DFT results

Formula & Symmetry & Case & experiment & Method & Remark & Result \\
\hline
intermetallic Sr5CaAg4In2 & C2/m, no. 12 & - & - & r²SCAN & - & lowest zone-center optical phonon frequency (negative if imaginary) -36.39 cm⁻¹ \\
Cu2HgGeS2Te2 & C2, no. 5 & - & - & r²SCAN & - & atomic volume 24.0 Å3/atom \\
Ga2CS & P-4m2 & - & - & GGA-PBEsol & - & Hill-averaged shear modulus GH 66.23 GPa; Young's modulus (Voigt–Reuss–Hill average) 166.2 GPa; C11 235.1 GPa; C12 27.14 GPa; C13 76.59 GPa \\
antiperovskite Sr3SnO & Pm-3m, no. 221 & -0.8% uniaxial strain along [001] & - & MACE-MPA-0+D3(BJ) (machine-learned potential) & - & lowest zone-center optical phonon frequency (negative if imaginary) 78.09 cm⁻¹ \\
intermetallic CaSc3 & P-6m2, no. 187 & - & - & GGA-PBEsol & without LO-TO splitting & top zone-centre optical mode 234 cm⁻¹ \\
barium strontium aluminum oxide (BaSrAl4O8) & P-31m, no. 162 & - & - & GGA-PBEsol & - & atomic volume 13.5 Å3/atom \\
intermetallic TiTaCu & P4/nmm, no. 129 & at 3 GPa & - & EAM (force field) & without LO-TO splitting & top zone-centre optical mode 258 cm⁻¹ \\
In2BiSbS6 & Pmn2_1, no. 31 & - & - & r²SCAN & doubtful & hole effective mass mh* harmonically averaged over directions 1.332 m₀ \\
Cd2SeS & P3m1, no. 156 & 3 + 3 superlattice & - & PET-MAD-S 1.6+D3(BJ) (machine-learned potential) & - & atomic volume 26.6 Å3/atom \\
orthorhombic LaGaO3 & Pnma & +0.75% biaxial strain in the (001) plane & unstrained LaGaO3 (orthorhombic perovskite, Pnma): band gap = 4.4 eV & HISS & - & calculated E_gap 6.41 eV \\
MgLa4Cu & P4/mmm & - & - & PET-MAD-S 1.6 (machine-learned potential) & doubtful: it relaxed to a cell whose proportions differ from the given one's by over 8% & lowest zone-center optical phonon frequency (negative if imaginary) 40.38 cm⁻¹ \\
intermetallic Ca2RhAl3 & R-3m, no. 166 & - & - & r2SCAN+SOC & - & mean density of states in a window of roughly ±0.2 eV centred on EF 0.464 states/eV per atom \\
TiPt2S2Se4 & P3m1 & -1.5% biaxial strain in the (0001) plane, other dimensions held & - & rVV10 & without LO-TO splitting & top zone-centre optical mode 313 cm⁻¹ \\
cubic Laves phase TiCo2 & - & - & - & r2SCAN+rVV10 & - & calculated E_gap 0.00 eV \\
BaTeSeS & Pmm2 & - & - & HSE12s & - & calculated E_gap 0.00 eV \\
Mg2Pb2SnS5 & R3m & at 4 GPa & - & SOGGA & - & atomic volume 20.6 Å3/atom \\
TiSn3S3Se5 & P3m1 & +0.8% uniaxial strain along [1-100] & - & HSE06+D3(BJ) & doubtful: the cells may differ in a second way, such as a distortion that only some of them made, so their differences needn't come from the stated change & calculated Eg (direct) 1.091 eV \\
Be3CdS2Se2 & R3m, no. 160 & - & - & GGA-PBEsol & - & B0 74 GPa \\
Rb2AsPSe6 & Imm2 & - & - & r²SCAN & doubtful & hole effective mass mh* harmonically averaged over directions 0.830 m₀ \\
intermetallic V2Mo3 & R-3m, no. 166 & - & - & GGA-PBEsol & - & C33 338.5 GPa; C44 120.7 GPa; ν (Hill average) 0.328; polycrystalline longitudinal elastic wave velocity vl 6.466 km/s; transverse sound velocity vt of the polycrystalline aggregate 3.272 km/s; Debye temperature (elastic) 449.8 K \\
intermetallic Ca3Sc2Os & P4/mmm, no. 123 & - & - & GGA-PBEsol & - & mean density of states in a window of roughly ±0.2 eV centred on EF 0.842 states/eV per atom; Hill-averaged shear modulus GH 22.48 GPa; Young's modulus (Voigt–Reuss–Hill average) 57.44 GPa; C11 114.0 GPa; C12 7.06 GPa; C13 23.17 GPa \\
strontium zinc antimonide (SrZnSb) & C2/m, no. 12 & - & - & r2SCAN+SOC & - & average electron effective mass 0.37 m₀ \\
Cs2V2TeSSe4 & P1, no. 1 & - & - & GGA-PBEsol & - & Hill-averaged shear modulus GH 8.26 GPa; Young's modulus (Voigt–Reuss–Hill average) 21.03 GPa; max. Γ phonon freq. (computed cell) 439.3 cm⁻¹; ΔE_mix vs. P-1 CsVSSe2 and P-1 CsVTeSe2 9.998 meV atom⁻¹; ν (Hill average) 0.272; polycrystalline longitudinal elastic wave velocity vl 2.385 km/s \\
intermetallic W2Co3Cu & R-3m, no. 166 & - & - & r²SCAN & doubtful: the cells may be in different spin or electronic states, so their differences needn't come from the stated change; without LO-TO splitting & top zone-centre optical mode 416 cm⁻¹ \\